Q: What does PBE+D3(BJ) give for hexagonal ordered AlSe0.5S0.5 in P-6m2 (biaxially strained by +4.5% in the (0001) plane, cell otherwise fixed) (remark: doubtful)?
A: The CBM effective mass is 0.69 m_e.

Task: estimate the DFT (PBEsol) result for SiGe2N4 in P21/m.
Answer: CBM effective mass 0.34 m_e

Q: What does BLYP give for NiAs-type CrTe ((11-20) biaxial strain, ε = -2.4%)?
A: The D(E) averaged from about 0.2 eV below to about 0.2 eV above EF is 0.705 states/eV per atom, the spin polarization near the Fermi level is 29.96 % and the largest local magnetic moment (spin contribution) is 3.064 Bohr magnetons.
In experiments on unstrained CrTe (NiAs type, P63/mmc), the ordered moment is 2.45 μB (for Cr).

Q: What does DFT-LDA give for an atomically thin sheet of Sn3S2Se4 (remark: doubtful)?
A: The ionization potential is 6.2 eV.

Q: What does BLYP give for tetragonal LiZnPS4 in I-4?
A: The CBM effective mass is 1.29 m_e.

Task: estimate the DFT (PBE) result for CaMgCo2Al8 in Cmmm (-1% biaxial strain in the (001) plane).
Answer: calculated band gap 0.0 eV

Task: estimate the PET-OMat-S (machine-learned potential) result for TiVO4 in I-4m2 (+2.4% biaxial strain in the (110) plane, other dimensions held).
Answer: E_strained − E_unstrained 14.06 meV/atom and mean biaxial stress (tension positive) 7.798 GPa

Task: estimate the PBE+D4 result for hexagonal Mg7Li in P-6m2 ((0001) biaxial strain, ε = -1.5%).
Answer: D(E) averaged from about 0.2 eV below to about 0.2 eV above EF 0.389 states/eV per atom, E_strained − E_unstrained 2.677 meV/atom and mean biaxial stress (tension positive) -1.263 GPa